{"compound": "free-standing Hf₀.₅Zr₀.₅O₂ slab (parent phase: polar orthorhombic Pca21, orientation: (111), cation layers: 5)", "system": "polar axis c, Hf and Zr in alternate planes, at -1.5% biaxial strain, bare", "method": "r2SCAN on r2SCAN+rVV10 geometries", "remark": "not checked against measurements", "excess energy of the equally strained parent bulk over the zero-strain bulk monoclinic polymorph (P21/c) [meV per cation]": 79.9, "vacuum level offset ΔE_vac (positive polar face minus negative polar face) [eV]": -2.16}